{"compound": "Ba2Ni2CuN2 (barium nickel copper nitride)", "space_group": "Cmce", "method": "r2SCAN meta-GGA", "magnetic moment [μB/atom]": 0.0}
{"compound": "Na2MgSi (sodium magnesium silicide)", "space_group": "P63/mmc", "method": "r2SCAN meta-GGA", "magnetic moment [μB/atom]": 0.0}
{"compound": "AgBiO2 (silver bismuth oxide)", "space_group": "R-3m", "method": "r2SCAN+rVV10", "magnetic moment [μB/atom]": 0.0}
{"compound": "Cu3SnS4", "space_group": "I-42m", "method": "r2SCAN meta-GGA", "magnetic moment [μB/atom]": 0.0}
{"compound": "Zr6Te5 (zirconium telluride)", "space_group": "Amm2", "method": "r2SCAN+rVV10", "magnetic moment [μB/atom]": 0.0}
{"compound": "Mg5Cd3GaSe9 (magnesium cadmium gallium selenide)", "space_group": "P1", "method": "HSEsol", "magnetic moment [μB/atom]": 0.0}
{"compound": "Sn3Sb2Te3", "space_group": "R3m", "method": "r2SCAN+rVV10", "magnetic moment [μB/atom]": 0.0}
{"compound": "Sr7Ga2Sn23O32 (strontium gallium tin oxide)", "space_group": "P1", "method": "HSE06 hybrid DFT", "magnetic moment [μB/atom]": 0.0}
{"compound": "Zr2Co5AlB2 (zirconium cobalt aluminum boride)", "space_group": "P4/mbm", "method": "r2SCAN meta-GGA", "magnetic moment [μB/atom]": 0.2}
{"compound": "Hf9GeSi4", "space_group": "I4/mcm", "method": "r2SCAN meta-GGA", "magnetic moment [μB/atom]": 0.0}
{"compound": "SrB4O7", "space_group": "P21212", "method": "r2SCAN meta-GGA", "magnetic moment [μB/atom]": 0.0}
{"compound": "Na6Nb5MoOF35", "space_group": "P1", "method": "optB86b-vdW", "magnetic moment [μB/atom]": 0.0}
{"compound": "intermetallic ThCuBe", "space_group": "P63/mmc", "method": "r2SCAN meta-GGA", "magnetic moment [μB/atom]": 0.0}
{"compound": "L21 Ru2NbAl", "method": "r2SCAN meta-GGA", "magnetic moment [μB/atom]": 0.0}
{"compound": "TmTcN2 (thulium technetium nitride)", "space_group": "Pnma", "method": "r2SCAN meta-GGA", "remark": "4f moments left out", "magnetic moment [μB/atom]": 0.0}
{"compound": "Zr2Co", "space_group": "I4/mcm", "method": "r2SCAN meta-GGA", "magnetic moment [μB/atom]": 0.0}
{"compound": "Hf4InBi2N2", "space_group": "P63/mmc", "method": "r2SCAN meta-GGA", "magnetic moment [μB/atom]": 0.0}
{"compound": "LaUS2 (lanthanum uranium sulfide)", "space_group": "R-3m", "method": "r2SCAN meta-GGA", "magnetic moment [μB/atom]": 0.8}
{"compound": "Sr3Al3Ge2SbO14", "space_group": "P321", "method": "r2SCAN meta-GGA", "magnetic moment [μB/atom]": 0.0}
{"compound": "NaSn2As2 (sodium tin arsenide)", "space_group": "R-3m", "method": "r2SCAN+rVV10", "magnetic moment [μB/atom]": 0.0}
{"compound": "intermetallic Ir2Pt2Cu", "space_group": "R-3m", "method": "r2SCAN meta-GGA", "magnetic moment [μB/atom]": 0.0}
{"compound": "CdIn4As4S", "space_group": "R3m", "method": "r2SCAN+rVV10", "magnetic moment [μB/atom]": 0.0}
{"compound": "Ca3MoRe4O20", "space_group": "Cc", "method": "r2SCAN meta-GGA", "magnetic moment [μB/atom]": 0.0}
{"compound": "Cu2SiSe3", "space_group": "P1", "method": "HSE06 hybrid DFT", "magnetic moment [μB/atom]": 0.0}
{"compound": "LaTiSbO6", "space_group": "P-1", "method": "r2SCAN meta-GGA", "magnetic moment [μB/atom]": 0.0}
{"compound": "Sc4Nb20S41 (scandium niobium sulfide)", "space_group": "R3m", "method": "r2SCAN+rVV10", "remark": "the magnetic order is undecided", "magnetic moment [μB/atom]": 0.0}
{"compound": "intermetallic TiIr", "space_group": "Pm-3m", "method": "r2SCAN meta-GGA", "magnetic moment [μB/atom]": 0.4}
{"compound": "Ti9Fe4Ir3Bi2", "space_group": "Imm2", "method": "r2SCAN meta-GGA", "magnetic moment [μB/atom]": 0.0}
{"compound": "half-Heusler TiIrSb", "space_group": "F-43m", "method": "r2SCAN meta-GGA", "magnetic moment [μB/atom]": 0.0}
{"compound": "Ga5AlSb5As", "space_group": "P3m1", "method": "r2SCAN+rVV10", "magnetic moment [μB/atom]": 0.0}
{"compound": "LiMnPO4", "space_group": "Imma", "method": "r2SCAN+U", "magnetic moment [μB/atom]": 0.0}
{"compound": "Mg2AsBr", "space_group": "R-3m", "method": "r2SCAN meta-GGA", "magnetic moment [μB/atom]": 0.0}